* alpha-NbPd3, Sc at the Pd position (site 1 of 2), 1 in 27: r²SCAN substitution energy 0.30 eV
* scheelite-type ScVO4 (space group #88), Zn at the Sc position, 1 in 10: BEEF-vdW (remark: doubtful: it includes the strain energy of another functional's geometry) substitution energy 7.76 eV
* orthorhombic InAlS2 (space group #46), Ge at the Al position, 1 in 8: HSEsol calculated gap between filled and empty levels 0.520 eV, net spin moment of the cell 0.999 μB, largest spin moment on one atom 0.182 μB
* cubic HfIrSn (110) (space group #216), 4.5 Å film: mBEEF (remark: doubtful: it includes the strain energy of another functional's geometry) surface energy 1.68 J/m²
* tetragonal Ba3Nb2S7 (space group #139): AM05 density of states within about 0.4 eV of the Fermi level 0.271 states/eV per atom
* trigonal In2Al2AsSb3 (11-20) (space group #156), 8.8 Å film: EV93 ionization potential 4.66 eV
* monoclinic PdSnS4 (space group #12), neutral Sn-on-Pd antisite, 36-atom cell, from the pure elements: HSE06+D3(BJ) (remark: doubtful: it includes the strain energy of another functional's geometry) defect formation energy -1.08 eV
* scheelite-type YVO4 (space group I41/a), Ge substituting for V, 25% Ge: r²SCAN net spin moment of the cell 1 μB, largest spin moment on one atom 0.144 μB
* zinc blende CdTe, Si at the Te position, 1 in 16: GGA-PBEsol (remark: doubtful) net spin moment of the cell 0.222 μB, largest spin moment on one atom 0.025 μB
* rhombohedral TaW7 (space group #166), neutral vacancy on the W sublattice (site 3 of 3), 32-atom cell: r²SCAN mean outward shift of the defect site's first shell of neighbours -0.028 Å, largest shift of a host atom 0.080 Å
* Nb2MoAlC2 (space group P3m1), neutral Mo-on-Al antisite (next to 6 Al, 3 Mo and 3 Nb), 48-atom cell: r²SCAN density of states within about 0.4 eV of the Fermi level 0.410 states/eV per atom
* monoclinic Rb2AcLaS4 (space group #10), P at the S position (next to 2 Ac, 1 La and 3 Rb), 1 in 16: optB88-vdW net spin moment of the cell 0.999 μB
* MgHgS2 (space group Pna21): TM calculated band gap 1.53 eV
* Gd3CuO6 (space group P-1), (110) surface, 11.8 Å film: GGA-PBEsol (remark: doubtful: the cells may differ in a second way, such as a distortion that only some of them made, so their differences needn't come from the stated change) electron affinity 4.90 eV
* trigonal Ga5AlN3As3 (space group #156), Zn at the Ga position (site 5 of 5), 1 in 15: r²SCAN substitution energy 0.11 eV
* Hf2Ti2Al3 (space group Cmmm): r2SCAN+D3(BJ)-ATM density of states within about 0.4 eV of the Fermi level 0.538 states/eV per atom
* monoclinic Pb3SnS3Se (space group #8), neutral Se-on-Sn antisite (next to 3 S and 3 Se), 48-atom cell, from the pure elements: GGA-PBEsol defect formation energy 1.72 eV
* monoclinic Sc2GaAlN4 (space group #12): r2SCAN+SOC hole mass (harmonic mean over directions) 0.626 m_e
* tetragonal LiAgSO4 (100) (space group #82), 5.1 Å film: HSE06 surface energy 0.28 J/m²
* monoclinic In2Ga2STe5 (space group #8), neutral S-on-Te antisite (next to 1 Ga and 2 In), 30-atom cell: LDA calculated gap between filled and empty levels 0.000 eV
* monoclinic Cu2B2SSe3 (space group #5), Ag at the Cu position, 1 in 8: HISS calculated widest gap near the Fermi level 2.763 eV, calculated gap between filled and empty levels 2.763 eV
* MnAsS4, Ge substituting for As in a sheet, 1 in 6: r²SCAN work function 5.75 eV
* tetragonal CaAgAsO4 (space group #82): GGA-PBEsol energy of formation -1.61 eV per atom
* trigonal Zr2TiVS8 (space group #164), neutral Ti-on-Zr antisite, 36-atom cell: r2SCANh net spin moment of the cell 3 μB